DFT results

GGA-PBE predicts that FeMn2CSn (space group P4/mmm, #123) (uniaxially strained by +3% along [100]) has a volume per atom of 11.9 Å³ per atom.